r2SCAN gives tetragonal BeCN2 [I-4m2] a largest linear electro-optic coefficient of 0.42 pm/V, a maximum n³r of 2.82 pm/V and a largest n³r divided by the dielectric constant along the field of 0.61 pm/V. r2SCAN gives hexagonal Y2CuAuO4 [P-6m2] a largest linear electro-optic coefficient of 0.21 pm/V, a maximum n³r of 2.38 pm/V and a largest n³r divided by the dielectric constant along the field of 0.21 pm/V. r²SCAN and r²SCAN+rVV10 predicts that triclinic In2SnSe5 [P1] has a largest linear electro-optic coefficient of 14.6 pm/V, a maximum n³r of 265 pm/V and a largest n³r divided by the dielectric constant along the field of 24.3 pm/V. r2SCAN gives monoclinic BaCa(BO3)F [Cm] a largest linear electro-optic coefficient of 2.62 pm/V, a maximum n³r of 12.8 pm/V and a largest n³r divided by the dielectric constant along the field of 1.00 pm/V. r2SCAN gives monoclinic ordered Sc0.25Ga0.75N [Cm] a largest linear electro-optic coefficient of 1.70 pm/V, a maximum n³r of 23.6 pm/V and a largest n³r divided by the dielectric constant along the field of 2.18 pm/V. r2SCAN gives AlVO4 [I-4] a largest linear electro-optic coefficient of 2.77 pm/V, a maximum n³r of 10.8 pm/V and a largest n³r divided by the dielectric constant along the field of 2.41 pm/V. r2SCAN gives Dion–Jacobson layered perovskite CsBiNb2O7 a largest linear electro-optic coefficient of 16.4 pm/V, a maximum n³r of 166 pm/V and a largest n³r divided by the dielectric constant along the field of 6.52 pm/V. r2SCAN predicts that Hg2GeSiP4 [I-4] has a largest linear electro-optic coefficient of 5.68 pm/V, a maximum n³r of 269 pm/V and a largest n³r divided by the dielectric constant along the field of 15.5 pm/V. r²SCAN and r²SCAN+rVV10 gives CaAu2SnSe4 [I222] a largest linear electro-optic coefficient of 1.29 pm/V, a maximum n³r of 28.0 pm/V and a largest n³r divided by the dielectric constant along the field of 3.20 pm/V. r2SCAN predicts that cubic NbRhSn [F-43m] has a largest linear electro-optic coefficient of 2.81 pm/V, a maximum n³r of 283 pm/V, a largest n³r divided by the dielectric constant along the field of 9.00 pm/V and an optical refractive index of 4.656. r²SCAN and r²SCAN+rVV10 predicts that sulvanite-type Cu3VTe4 has a largest linear electro-optic coefficient of 0.59 pm/V, a maximum n³r of 20.6 pm/V, a largest n³r divided by the dielectric constant along the field of 1.80 pm/V and an optical refractive index of 3.266. r2SCAN predicts that GaPO3Se [P1] has a largest linear electro-optic coefficient of 2.87 pm/V, a maximum n³r of 15.1 pm/V and a largest n³r divided by the dielectric constant along the field of 2.76 pm/V. r2SCAN gives monoclinic MgAl6O10 [Cm] a largest linear electro-optic coefficient of 0.12 pm/V, a maximum n³r of 0.58 pm/V and a largest n³r divided by the dielectric constant along the field of 0.07 pm/V. r2SCAN predicts that defect chalcopyrite ZnGa2S4 [I-4] has a largest linear electro-optic coefficient of 2.87 pm/V, a maximum n³r of 37.1 pm/V and a largest n³r divided by the dielectric constant along the field of 4.34 pm/V. r2SCAN gives cubic Na3BiO3 [I-43m] a largest linear electro-optic coefficient of 0.19 pm/V, a maximum n³r of 1.18 pm/V, a largest n³r divided by the dielectric constant along the field of 0.18 pm/V and an optical refractive index of 1.824. r2SCAN predicts that rhombohedral SrGa2As2O7 [R32] has a largest linear electro-optic coefficient of 1.87 pm/V, a maximum n³r of 10.7 pm/V and a largest n³r divided by the dielectric constant along the field of 0.94 pm/V.